Computed values

- AlBiO6Te (P312, no. 149): G0W0 with spin-orbit coupling calculated energy band gap 4.01 eV
- barium aluminum oxide (P21/c, no. 14): HSE06 calculated energy band gap 6.03 eV; vs measured: BaAl2O4 (P63): band gap 5.8 eV (approximate)
- Ag2HgSiTe3S (Cm): DD-r²SCANH with spin-orbit coupling calculated energy band gap 1.08 eV
- Pt4Te3I4 (P-1): HSE06+D3 calculated energy band gap 1.10 eV
- FH3KO4P (P21/c, no. 14): DD-r²SCANH calculated energy band gap 10.87 eV
- YCrO4 (I41/amd): HSE06 calculated energy band gap 2.00 eV
- mercurous perrhenate (P21/c, no. 14): HSE06 calculated energy band gap 3.60 eV
- Zn2AsI (I-42d): HSE06 calculated energy band gap 2.14 eV